formula, symmetry, functional, result
bismuth selenide chloride (BiSeCl), #160, PBEsol+D3(BJ), computed bandgap energy 1.11 eV
TiRhAs, #216, DFT (r2SCAN), bulk elastic modulus 170 GPa